## Ca2TaNbO7 (Cm)
DFT-LDA results
remark: doubtful: it includes the strain energy of another functional's geometry
alloy formation enthalpy from the C2/m parent compounds Ca2Nb2O7 and Ca2Ta2O7: -0.037 meV/atom